Computed values

YRu$_{2}$Si$_{2}$ (space group I4/mmm) was studied in r2SCAN, where its lowest principal value of ρ$_{e}$-ph at 300 K from the r2SCAN functional equals 11.23 μΩ cm, its resistivity ratio of the least conductive to the most conductive direction at the r2SCAN level equals 1.67, its phonon-limited resistivity at 77 K from the Ziman formula (r2SCAN) equals 2.05 μΩ cm, its temperature coefficient of resistivity (TCR) due to electron-phonon scattering at 300 K, calculated with r2SCAN equals 0.383 % per K, its Drude mean free time of electrons at 300 K from the r2SCAN functional equals 14.6 fs and its r2SCAN plasma frequency equals 4.68 eV.
LaRh (space group P63/mmc) was studied in r2SCAN, where its lowest principal value of ρ$_{e}$-ph at 300 K from the r2SCAN functional equals 21.42 μΩ cm, its resistivity ratio of the least conductive to the most conductive direction at the r2SCAN level equals 1.17, its phonon-limited resistivity at 77 K from the Ziman formula (r2SCAN) equals 4.82 μΩ cm, its temperature coefficient of resistivity (TCR) due to electron-phonon scattering at 300 K, calculated with r2SCAN equals 0.342 % per K, its Drude mean free time of electrons at 300 K from the r2SCAN functional equals 22.3 fs and its r2SCAN plasma frequency equals 3.12 eV.
Within r2SCAN, PrRu2Si2 (space group I4/mmm) is found to have a lowest principal value of ρ$_{e}$-ph at 300 K from the r2SCAN functional of 9.31 μΩ cm, a resistivity ratio of the least conductive to the most conductive direction at the r2SCAN level of 2.13, a phonon-limited resistivity at 77 K from the Ziman formula (r2SCAN) of 1.95 μΩ cm, a temperature coefficient of resistivity (TCR) due to electron-phonon scattering at 300 K, calculated with r2SCAN of 0.382 % per K, a Drude mean free time of electrons at 300 K from the r2SCAN functional of 15.7 fs and a r2SCAN plasma frequency of 4.65 eV.
Within r2SCAN, HfTaC$_{2}$ (space group R$\bar{3}$m) is found to have a lowest principal value of ρ$_{e}$-ph at 300 K from the r2SCAN functional of 15.27 μΩ cm, a resistivity ratio of the least conductive to the most conductive direction at the r2SCAN level of 1.11, a phonon-limited resistivity at 77 K from the Ziman formula (r2SCAN) of 2.03 μΩ cm, a temperature coefficient of resistivity (TCR) due to electron-phonon scattering at 300 K, calculated with r2SCAN of 0.440 % per K, a Drude mean free time of electrons at 300 K from the r2SCAN functional of 7.2 fs and a r2SCAN plasma frequency of 6.45 eV.